{"formula": "gaseous ScCl2(NiPr2)", "case": "name: dichloro(diisopropylamido)scandium", "xc": "ωB97X-D3(BJ)", "Sc-Cl distance (center to ligand) [Å]": 2.324, "Sc-N distance [Å]": 1.936, "Cl-Sc-Cl angle [degrees]": 125, "smallest Cl-Sc-N angle [degrees]": 117, "largest Cl-Sc-N angle [degrees]": 118}
{"formula": "metathesis reaction Sc(C₂H₅)Cl₂ + Zn(C₂H₅)₂ → Sc(C₂H₅)₂Cl + Zn(C₂H₅)Cl in the gas phase", "xc": "ωB97X-D3(BJ)", "Sc-Cl distance (reacting bond in the first reactant) [Å]": 2.30, "Sc-Cl Mayer bond order (reacting bond in the first reactant)": 1.01, "Hirshfeld charge on the Sc in the first reactant [e]": 0.61, "Zn-C distance (reacting bond in the second reactant) [Å]": 1.96, "Zn-C Mayer bond order (reacting bond in the second reactant)": 0.97, "Hirshfeld charge on the Zn in the second reactant [e]": 0.48}
{"formula": "transition state of the gas-phase abstraction ScCp2Cl + CH3 → ScCp2 + CH3Cl", "case": "reaction path with spin multiplicity 2", "xc": "ωB97X-D3(BJ)", "Sc-Cl distance (breaking bond) [Å]": 2.42, "Sc-Cl Mayer bond order (breaking bond)": 0.79, "C-Cl distance (forming bond) [Å]": 2.04, "C-Cl Mayer bond order (forming bond)": 0.55}